monoclinic AlCr5V6 (C2/m, no. 12), Ti(V) (next to 1 Al, 7 Cr and 6 V), on 1 of 12 sublattice sites
functional: r2SCAN+rVV10
substitution energy: 0.36 eV

YTaN2 (R-3m), Lu substituting for Y, 1 in 7
functional: HSE06
substitution energy: -0.01 eV

orthorhombic CdAg2GeS4 (Pmn21, no. 31), As(S) (site 2 of 3), on 1 of 16 sublattice sites
functional: r2SCAN+D3(BJ)-ATM
remark: doubtful: it includes the strain energy of another functional's geometry
substitution energy: 1.73 eV

NbS (P-3m1), Bi substituting for Nb, 1 in 18
functional: SG4
substitution energy: 4.55 eV

MAX-phase GaTa2C, Sb(Ga), on 1 of 8 sublattice sites
functional: PBEsol
remark: doubtful
substitution energy: 1.00 eV

orthorhombic RhTi3 (Cmcm, no. 63), Nb(Ti) (site 1 of 2), on 1 of 24 sublattice sites
functional: PET-MAD-S 1.6 (machine-learned potential)
substitution energy: 0.12 eV

greenockite (CdS), Ca(Cd), on 1 of 18 sublattice sites
functional: r²SCAN
substitution energy: -2.59 eV

Hf2Co5B4 (Fmmm), Ru substituting for Co (site 1 of 3), 1 in 15
functional: PBEsol
substitution energy: 0.79 eV

CeZnPO (R-3m), N substituting for O, 1 in 8
functional: r²SCAN
remark: doubtful: it includes the strain energy of another functional's geometry
substitution energy: 3.13 eV

C15 NbCr2 (Fd-3m), Ag substituting for Nb, 1 in 8
functional: BEEF-vdW
substitution energy: 1.69 eV

rhombohedral Bi2CaLi2Na2 (R-3m, no. 166), P(Bi), on 1 of 8 sublattice sites
functional: LDA
remark: doubtful: it includes the strain energy of another functional's geometry
substitution energy: -0.02 eV

cubic PdPt7 (Fm-3m, no. 225), Au(Pt) (next to 12 Pt), on 1 of 28 sublattice sites
functional: optB86b-vdW
remark: doubtful: it includes the strain energy of another functional's geometry
substitution energy: 0.38 eV

tetragonal Sn4CuTi (P4/mcc, no. 124), Zr(Ti), on 1 of 4 sublattice sites
functional: PBEsol
substitution energy: 0.03 eV

tetragonal TaCs2SBr5 (I4mm, no. 107), I(Br) (site 2 of 2), on 1 of 20 sublattice sites
functional: r²SCAN
substitution energy: 0.67 eV

RuRh5Al6 (Immm), Ge substituting for Al (next to 6 Rh and 2 Ru), 1 in 12
functional: HSE06
remark: doubtful
substitution energy: 1.67 eV

tetragonal SnZn2GeAs4 (I-4, no. 82), In(Sn), on 1 of 5 sublattice sites
functional: HSE06
remark: doubtful
substitution energy: 0.45 eV